Calculated properties

ωB97M-V/SMD//B3LYP-D4 predicts that HF-mediated B–F bond scission of [BF3-F]⁻ by water in aqueous medium (3 further explicit waters, etchant at 1 mol/L, direct path with no adduct) (remark: this method missed its lab check) has a ΔG(separated reactants → reactant complex) at 25 °C of 26.4 kJ mol⁻¹, a free-energy barrier from the separated reactants at 25 °C for forming B–O and breaking B–F with 3 H transfers of 139.0 kJ mol⁻¹ and a relative free energy of the product complex (PC) at 25 °C, with the sum of the isolated reactants set to zero of 48.3 kJ mol⁻¹.